Task: estimate the rev-vdW-DF2 result for Si4C3Ge (space group P3m1, no. 156).
Answer: lattice constant a 3.044 Å, lattice constant c 13.35 Å, density 3.425 g/cm³ and mean distance to the nearest neighbour 1.956 Å

Task: estimate the PBEsol result for ordered Sc0.75In0.25N (space group Pm-3m, no. 221).
Answer: lattice constant a 4.516 Å, density 5.511 g/cm³ and mean distance to the nearest neighbour 2.258 Å

Q: What does PBEsol give for zirconium tungsten molybdenum nitride (ZrW2MoN4) (space group P2/m, no. 10) ((001) in-plane biaxial strain of -1%)?
A: The lattice constant a is 4.930 Å, the lattice constant b is 2.854 Å, the lattice constant c is 5.801 Å, the density is 12.43 g/cm³, the mean distance to the nearest neighbour is 2.167 Å and the shortest distance from Zr to its first shell of neighbours is 2.229 Å.

Q: What does PBEsol give for the Mn-Fe-Pt-Pd compound MnFePtPd (space group Cmmm, no. 65)?
A: The lattice constant a is 7.652 Å, the lattice constant b is 10.57 Å, the lattice constant c is 2.725 Å, the density is 12.42 g/cm³, the mean distance to the nearest neighbour is 2.601 Å and the shortest distance from Mn to its first shell of neighbours is 2.644 Å.

Task: estimate the PBE result for manganese tungsten fluoride (MnWF6) (space group R-3, no. 148) ((0001) in-plane biaxial strain of -1.6%).
Answer: lattice constant a 5.554 Å, lattice constant c 14.46 Å, density 4.550 g/cm³, mean distance to the nearest neighbour 2.004 Å, shortest distance from F to its first shell of neighbours 1.988 Å and longest distance from F to its first shell of neighbours 2.121 Å

Task: estimate the PBEsol result for SnGe7Si4 (space group P3m1) (+2% biaxial strain in the (0001) plane).
Answer: lattice constant a 4.073 Å, lattice constant c 19.66 Å, density 4.346 g/cm³, mean distance to the nearest neighbour 2.454 Å, shortest distance from Ge to its first shell of neighbours 2.411 Å and longest distance from Ge to its first shell of neighbours 2.489 Å

Task: estimate the PBE result for Ge2Bi2Te5 (space group Cm, no. 8) ((100) in-plane biaxial strain of -2%).
Answer: lattice constant a 13.72 Å, lattice constant b 6.090 Å, lattice constant c 9.563 Å, density 6.768 g/cm³, mean distance to the nearest neighbour 2.872 Å and shortest distance from Te to its first shell of neighbours 2.755 Å
When unstrained Ge2Bi2Te5 (trigonal, P-3m1) is measured, the density is 7.17 g/cm³ (293 K, from X-ray cell).

Task: estimate the PBE+D3(BJ) result for gold aluminum oxide (AuAlO2) (space group P4/mmm, no. 123).
Answer: lattice constant a 3.611 Å, lattice constant c 3.862 Å, density 8.439 g/cm³ and mean distance to the nearest neighbour 2.015 Å

Task: estimate the PBE+U result for Lu3ScV4O16 (space group C222).
Answer: lattice constant a 6.260 Å, lattice constant b 9.918 Å and lattice constant c 9.927 Å

Task: estimate the PBEsol result for B2 LiMg (space group Pm-3m, no. 221).
Answer: lattice constant a 3.415 Å, density 1.302 g/cm³ and mean distance to the nearest neighbour 2.958 Å

Task: estimate the PBE result for the Ni-Co-In compound NiCoIn (space group P6_3/mmc, no. 194) (at a pressure of 4 GPa).
Answer: lattice constant a 4.306 Å, lattice constant c 5.127 Å, density 9.378 g/cm³, mean distance to the nearest neighbour 2.512 Å, shortest distance from In to its first shell of neighbours 2.486 Å and longest distance from In to its first shell of neighbours 2.797 Å

Task: estimate the PBEsol result for AlGaP2 (space group P-4m2).
Answer: lattice constant a 3.859 Å, lattice constant c 16.34 Å, density 3.247 g/cm³, mean distance to the nearest neighbour 2.361 Å, shortest distance from P to its first shell of neighbours 2.357 Å and longest distance from P to its first shell of neighbours 2.367 Å